{"compound": "BiNiO4", "space_group": "I41md, #109", "method": "r²SCAN+U+rVV10", "formation energy from the elements [eV/atom]": -0.92}
{"compound": "defect chalcopyrite zinc gallium telluride", "method": "r²SCAN+rVV10", "formation energy from the elements [eV/atom]": -0.45}
{"compound": "MoCd7Sn8Sb8As8", "space_group": "P1, #1", "method": "r²SCANh", "formation energy from the elements [eV/atom]": -0.07}
{"compound": "Ti2ReB2", "space_group": "P4/mbm", "method": "DFT (r2SCAN)", "formation energy from the elements [eV/atom]": -0.90}
{"compound": "ScPd5P", "space_group": "P4/mmm, #123", "method": "DFT (r2SCAN)", "formation energy from the elements [eV/atom]": -0.80}
{"compound": "NaRh6B4", "space_group": "P6/mmm", "method": "DFT (r2SCAN)", "formation energy from the elements [eV/atom]": -0.22}
{"compound": "Cu5(NH3)4(CN)6", "space_group": "P21/c, #14", "method": "r²SCAN+rVV10", "formation energy from the elements [eV/atom]": -0.03}
{"compound": "Ba8Y3BiSb4O24", "space_group": "Pm-3m, #221", "method": "r²SCAN+rVV10", "formation energy from the elements [eV/atom]": -2.85}